Computed values

HSE06 run on Ag2ICl [P4/mmm] (remark: doubtful: it includes the strain energy of another functional's geometry) finished: energy of mixing ΔE_mix (reference states: AgCl and AgI, both in space group Fm-3m) = 17.96 meV atom⁻¹